DFT results

Mn substituting for Al at the (211) twin boundary in θ-CuAl2, number of solute atoms per unit GB area = 1.36 nm⁻² by RPBE (remark: not checked against measurements; may include another fault beside the boundary) → ΔE_seg, most stable site, referenced to the like site in bulk CuAl2 (negative for binding) -0.43 eV